Within HSE12s, neutral Al(Rh) in MgIrRhAl (space group F-43m) (32-atom cell) is found to have a density of states within about 0.4 eV of the Fermi level of 0.178 states/eV per atom.